Simulation summary

Compound  Symmetry  Case  Method  Remark  Result
tetragonal Mg2La2Sb2N  I4/mmm, no. 139  neutral missing nitrogen atom, 35-atom simulation cell, with respect to the elemental phases  r²SCAN  -  E_form 2.50 eV
orthorhombic CsNa2As  Pmmn, no. 59  cadmium substitutional on sodium, 1-in-16 replacement  r²SCAN  -  energy of substitution 0.67 eV
cubic Laves phase TaCr2  -  ruthenium substitutional on chromium, 1-in-16 replacement  HSEsol  -  density of electronic states g(E) within roughly 0.4 eV on either side of the Fermi level 0.698 states/eV per atom
triclinic CaGe2O5  -  carbon substitutional on oxygen (site 4 of 5), 10% C doping  r2SCAN0  -  calculated width of the largest electronic gap close to EF 4.334 eV; calculated occupied-unoccupied gap 4.334 eV; total magnetization of the cell 2 μB; largest local spin magnetic moment μ_spin 1.095 μB
tetragonal Pt5ZnAs  P4/mmm, no. 123  neutral zinc-on-arsenic antisite, 28-atom simulation cell, with respect to the elemental phases  PBEsol  -  E_form 0.93 eV
Al2PSb  I-42d  (110) surface, 4.1 Å film  BEEF-vdW  doubtful: it includes the strain energy of another functional's geometry  specific surface energy 0.60 J/m²
rhombohedral TiTaZnC(11-20) surface  R3m, no. 160  9.2 Å thick film  PBEsol  -  E_vac − EF 3.30 eV
tetragonal Y8CuSe7  I4/mmm, no. 139  sulfur substitutional on selenium (site 2 of 2), 1-in-14 replacement  HISS  -  density of electronic states g(E) within roughly 0.4 eV on either side of the Fermi level 0.362 states/eV per atom